DFT (r2SCAN) gives monoclinic magnesium aluminum silicide (Mg2AlSi) (P2_1/m, no. 11) a G-modulus of 33.0 GPa, a Young's modulus E of 82.7 GPa, a Poisson coefficient of 0.25, a volumetric mass density of 2.27 g/cm3, a bulk modulus −V(∂P/∂V) of 51.9 GPa and a universal anisotropy index (5G_V/GR + KV/KR − 6) of 1.3.
DFT (r2SCAN) gives KPdPu2S4 (Cmcm) a minimum Pd–S interatomic distance of 2.40 Å, a minimum Pu–S interatomic distance of 2.75 Å and a minimum K–S interatomic distance of 3.14 Å.
DFT (r2SCAN) predicts that Ba2MgF6 (P-3m1) has a G-modulus of 39.4 GPa, a Young's modulus E of 101 GPa, a Poisson coefficient of 0.29, a volumetric mass density of 5.34 g/cm3, a bulk modulus −V(∂P/∂V) of 79.4 GPa and a universal anisotropy index (5G_V/GR + KV/KR − 6) of 0.15.
DFT (r2SCAN) predicts that orthorhombic intermetallic Ti5TaIr6 (Immm, no. 71) has a mean atomic volume of 15.0 Å^3/atom.
DFT (r2SCAN) gives orthorhombic intermetallic Zr2CoPt (Amm2, no. 38) a largest magnetic moment from the spin density integrated over an atomic sphere of 1.07 μ_B.
DFT (r2SCAN) gives tetragonal hafnium titanium platinum antimonide (HfTi2Pt4Sb4) (I-42m, no. 121) a G-modulus of 50.7 GPa, a Young's modulus E of 135 GPa, a Poisson coefficient of 0.33, a volumetric mass density of 10.6 g/cm3, a bulk modulus −V(∂P/∂V) of 131 GPa and a universal anisotropy index (5G_V/GR + KV/KR − 6) of 0.30.
DFT (r2SCAN) predicts that tetragonal strontium platinum zinc silicide (Sr2Pt4ZnSi3) (P-4m2, no. 115) has an avg. Bader vol. (Sr) of 16.8 Å^3, an avg. Bader vol. (Pt) of 24.6 Å^3, an avg. Bader vol. (Zn) of 13.1 Å^3 and an avg. Bader vol. (Si) of 13.6 Å^3.
r²SCAN+rVV10 predicts that monoclinic CsHIBr (Pm, no. 6) has a mean atomic volume of 41.0 Å^3/atom.
DFT (r2SCAN) predicts that Ba8Rh3RuO16 (I4/mmm) has a number of electrons in occupied 2p states per O atom of 5.1 and an occupied O 2p band center relative to the Fermi level of -2.96 eV.
DFT (r2SCAN) predicts that Y4MgS5 (I4/m) has an yttrium electric field gradient (Vzz) of 1.49 ×10²¹ V/m², an asymmetry parameter η of the Y EFG tensor of 0.30, a magnesium electric field gradient (Vzz) of 0.74 ×10²¹ V/m², an asymmetry parameter η of the Mg EFG tensor of 0.00, a Mg quadrupolar coupling magnitude of 3.55 MHz and a frequency of the uppermost Mg NQR line of 1.07 MHz.
DFT (r2SCAN) predicts that rhombohedral sodium copper arsenide (Na3Cu3As2) (R-3m, no. 166) has a copper electric field gradient (Vzz) of -7.63 ×10²¹ V/m², an asymmetry parameter η of the Cu EFG tensor of 0.22, a Cu quadrupolar coupling magnitude of 40.6 MHz, a frequency of the uppermost Cu NQR line of 20.5 MHz, an arsenic electric field gradient (Vzz) of 0.68 ×10²¹ V/m² and an asymmetry parameter η of the As EFG tensor of 0.00.
r²SCAN+rVV10 gives B2 lead monotelluride a spectral reflectance R(λ) at 450 nm of 62 %, a spectral reflectance R(λ) at 550 nm of 62 %, a spectral reflectance R(λ) at 633 nm of 59 % and a spectral reflectance R(λ) at 650 nm of 57 %.
DFT (r2SCAN) gives hexagonal rhodium zinc germanide (RhZn2Ge) (P6_3/mmc, no. 194) a Re(ε) at 633 nm of 7.8 and an optical dielectric constant (imaginary part, 633 nm) of 15.
r²SCAN shifted to the HSE06 gap predicts that cubic Li9NS3 (Pm-3m, no. 221) has a direct absorption onset at α = 10 μm⁻¹ of 5.03 eV, an α at 589 nm (direct transitions only) of 0.00 per μm and an ideal PCE at 0.5 μm absorber thickness (direct transitions only) of 0.7 %.
DFT (r2SCAN) gives antiperovskite Sc3InB (Pm-3m, no. 221) a Sc 3d partial density of states at the Fermi level per eV per Sc atom of 0.90, an In 5s partial density of states at the Fermi level per eV per In atom of 0.004, an In 5p partial density of states at the Fermi level per eV per In atom of 0.92 and a B 2p partial density of states at the Fermi level per eV per B atom of 0.47.
DFT (r2SCAN) gives triclinic copper platinum fluoride (CuPtF6) (P-1, no. 2) an elastic stiffness constant C11 of 57.4 GPa, an elastic stiffness constant C12 of 26.3 GPa, an elastic stiffness constant C13 of 40.8 GPa, an elastic stiffness constant C22 of 59.7 GPa, an elastic stiffness constant C23 of 42.2 GPa and an elastic stiffness constant C33 of 98.0 GPa.